DFT results

formula; symmetry; measured; method; result
orthorhombic Sr2CeS4; Pbam, #55; -; r²SCAN+rVV10; "field gradient Vzz (Sr) 3.50 ×10²¹ V/m²; field gradient's asymmetry (Sr) 0.84; quadrupole coupling size (Sr) 25.8 MHz; highest NQR line (Sr) 4.04 MHz; field gradient Vzz (Ce) 11.2 ×10²¹ V/m²; field gradient's asymmetry (Ce) 0.67"
blödite-type Na2Ni(SO4)2·4H2O; -; density 2.43 g/cm³ (nickelblödite); r²SCAN+U; "energy above hull 0.0 meV/atom; density 2.53 g/cm³"
YCuSnSe3; P21/m; -; HSE06 hybrid DFT; "theoretical least direct gap 1.86 eV; theoretical band gap with spin-orbit coupling 1.70 eV; theoretical least direct gap with spin-orbit coupling 1.84 eV"
orthorhombic Zr3Ga4; Cmcm, #63; -; r2SCAN meta-GGA; "mean Bader charge (Zr) 1.32 e; mean Bader charge (Ga) -0.99 e"
monoclinic Ir4Ge5; P21/m, #11; -; r2SCAN meta-GGA; "mean Bader basin volume (Ir) 19.1 Å³; mean Bader basin volume (Ge) 13.3 Å³"
Cs3NdDy2Te6; C2/m; -; r²SCAN+rVV10 shifted to the HSE06 gap; "refractive index at 589 nm (perpendicular to the ab plane) 2.62; refractive index at 589 nm (along b) 2.85; refractive index at 589 nm (along a) 2.85"
monoclinic Ni2F5; C2/m, #12; -; r²SCAN+U; "resistivity times mean free path along worst axis 93.7 ×10⁻¹⁶ Ω m²; spin polarisation of current 100 %"
cubic ErRh3B; Pm-3m, #221; -; r2SCAN meta-GGA; "nearest neighbours (Rh–B) 2.08 Å; nearest neighbours (Er–Rh) 2.94 Å"